Calculated properties

compound; space group; functional; result
monoclinic MgNi3As2; C2/m, monoclinic; r²SCAN; "mean net atomic charge of Mg from Bader analysis 1.66 e; mean net atomic charge of Ni from Bader analysis -0.08 e; mean net atomic charge of As from Bader analysis -0.71 e"
hexagonal Mn4Te3Se; P-6m2, hexagonal; r²SCAN; "mean net atomic charge of Mn from Bader analysis 1.04 e; mean net atomic charge of Te from Bader analysis -1.00 e; mean net atomic charge of Se from Bader analysis -1.15 e"